r2SCAN+rVV10 and r2SCAN run on Ba8SrSb6 (space group R-3) finished: electron–LO-phonon coupling constant αe = 1.06, binding energy of the electron polaron = 17 meV, polaron effective mass m*p (electron) = 0.46 mₑ, Frohlich coupling strength for holes = 1.05, Eb (hole polaron) = 17 meV, polaronic hole mass = 0.39 mₑ
r²SCAN run on Hf3Si2 (space group P4/mbm) finished: Hf RMS displacement per axis at 0 K = 0.029 Å, Si RMS displacement per axis at 0 K = 0.045 Å
r²SCAN run on TbMoO4F (space group P21/c) finished: Tb RMS displacement per axis at 0 K = 0.032 Å, Mo RMS displacement per axis at 0 K = 0.034 Å, O RMS displacement per axis at 0 K = 0.061 Å, F RMS displacement per axis at 0 K = 0.063 Å
r2SCAN+rVV10 run on Au3K3Sb2 (space group #166) finished: K-projected ⟨ωph⟩ = 104 1/cm, Au-projected ⟨ωph⟩ = 64 1/cm, Sb-projected ⟨ωph⟩ = 116 1/cm
r2SCAN+rVV10 run on WTe2 (space group Pmn21), at 600 K finished: phonon frequency at which cumulative κ_lat reaches 50% of the total = 41 1/cm, phonon frequency at which cumulative κ_lat reaches 90% of the total = 90 1/cm
r²SCAN run on Ba3As2O6 (space group #2) finished: high-frequency relative permittivity = 3.55, ionic permittivity = 10.6, optical refractive index = 1.88, birefringence = 0.029, sub-bandgap reflectance = 0.094, αel = 22.8 Å³ per formula unit
r2SCAN+rVV10 run on CdCaBaSb2 (space group #36), at 600 K finished: frequency ω at which the normalized cumulative κL of 100 nm grains reaches 50% = 40 1/cm, frequency ω at which the normalized cumulative κL of 100 nm grains reaches 90% = 105 1/cm
r²SCAN run on Y15LuO24 (space group #5) (remark: signs depend on the cell's orientation) finished: piezoelectric charge coefficient d34 = -0.3 pC/N, piezoelectric charge coefficient d36 = 0.0 pC/N
r²SCAN run on Li2CuW2O8 (space group P-1) finished: calculated electronic band gap = 1.46 eV
r²SCAN run on TaTiN (space group #156) finished: ħω_p = 3.4 eV, rms Fermi velocity = 0.47 ×10⁶ m/s, density of states at the Fermi level for both spins = 0.25 per eV per atom, λ = 0.21, transport EPC parameter = 0.22, λtr-weighted median phonon energy = 29 meV
HSE06 with spin–orbit coupling run on B1 strontium selenide, p-type carriers finished: S at carrier concentration 1e+18 cm⁻³ and T = 300 K = 495 μV/K, S at carrier concentration 1e+19 cm⁻³ and T = 300 K = 300 μV/K, S at carrier concentration 1e+20 cm⁻³ and T = 300 K = 126 μV/K, S at carrier concentration 1e+21 cm⁻³ and T = 300 K = 37 μV/K
r²SCAN run on Ca3Mg4In4 (space group Immm) finished: ρ(300 K) = 33.0 μΩ-cm